crystal & symmetry & system & theory & remark & substitution energy [eV] \\
\hline
MgCdZnO3 & C2/m, #12 & Ag atom occupying a Mg lattice site, substitution level 1/6 & r2SCAN+rVV10 & doubtful: it includes the strain energy of another functional's geometry & 6.04 \\